Calculated properties

Formula & Space group & System & Functional & Result \\
\hline
Na2(NO2)(NO3) & C2 & - & r²SCAN & formation energy per atom -0.94 eV per atom \\
RhIr2Te4Se2 & C2/m & - & PBEsol & D_calc 9.71 g/cm³; N(EF) 0.37 per eV per atom \\
Br|Ge3|CN at −1.1% strain with 19×10¹² electrons per cm² & - & - & r²SCAN & Stark shift ΔEg 14 meV; capacitive equivalent thickness 1.48 nm \\
Rb₂TiF₆ (rubidium hexafluorotitanate) & P3̄m1 & - & r²SCAN+rVV10 & formation energy per atom -3.58 eV per atom \\
MgMoO₄·H₂O & C2/c & - & r²SCAN & D_calc 3.13 g/cm³; energy above the convex hull of competing phases 13 meV/atom; crystal binding energy relative to isolated atoms 4.92 eV per atom \\
Ba3Mg6Bi5Sb & P3m1 & - & HSE06 & volume per atom 33.8 Å^3/atom \\
SrCa2Pd & Cmcm & - & BEEF-vdW & D_calc 3.28 g/cm³; N(EF) 0.51 per eV per atom \\
LaAu & Fm-3m & (311) surface & PBE & specific surface energy 0.75 J m⁻² \\
BaTiN₂ & P4/nmm & - & PBEsol & volume per atom 15.5 Å^3/atom \\
Pt₂TlSb & P6̄m2 & - & r²SCAN+rVV10 & magnetic moment 0.00 Bohr magnetons per atom \\
BN: monolayer hexagonal BN with 1 Al and 4 C added, and 1 B removed, structure 4dc1a7 & - & - & PBEsol & energy relative to the starting structure -8.05 eV \\
ZrSi₂PoO₈ & I4̄m2 & - & HSE06 & calculated minimum direct band gap 4.95 eV \\